First-principles data

Task: estimate the HSE06-D3(BJ)//r²SCAN+rVV10 result for the reaction AsH3(g) + Cl* → AsH2* + HCl(g) (exchange with a surface group; the two bonds swap partners) at a surface Si atom on Si(110):Cl (1.25 nm² surface cell) (remark: includes the strain of a crowded layer; its k-points omit Γ, so the gap may be too wide).
Answer: calculated gap between the highest occupied and lowest unoccupied levels of the unreacted thin slab (surface states included) 2.50 eV, pre-reaction HOMO level of the slab relative to E_vac -6.74 eV, lowest unoccupied eigenvalue of the slab prior to the step (E_vac = 0) -4.24 eV and calculated band gap Eg of the thin slab with surface states at the transition-state geometry 2.43 eV

Q: What does HSE06-D3(BJ)//r²SCAN+rVV10 give for the etch step (*Ge)2SiCl2 + HCl(g) → (*Ge)SiCl3 + *GeH (HCl breaking the Si-Ge back bond; once the site has reacted with 1 HCl) on (100)-oriented Si0.5Ge0.5 with a 2×1 surface whose dimer atoms each carry one Cl (fourfold-coordinated Si, initially 2.05/2.07 Å from its Cl neighbors and 2.40/2.41 Å from its Ge neighbors, 2.41 Å bond dissociates, 1.22 nm² simulation cell) (remark: includes the strain of a crowded layer; its k-points omit Γ, so the gap may be too wide; one random arrangement of the alloy; other bonds change too)?
A: The calculated thin-slab band gap including surface states with the products adsorbed is 1.48 eV.